{"compound": "clean Mo(110)", "system": "bis(ethylbenzene)molybdenum adsorbed on a full inhibitor layer of trimethoxy(propyl)silane (bound by Si(nPr)(OMe)3 → SiC5H13O2* + CH2O* + ½ H2; 2.0 per nm²), lateral cell area 1.54 nm², under 10 Pa of gas", "method": "transition-state theory on rev-vdW-DF2//r2SCAN+rVV10", "remark": "not checked against measurements; with estimated vibrations", "common logarithm of the fraction of sites occupied by the intact molecule at equilibrium at 250 °C, disregarding reactions": -8.3}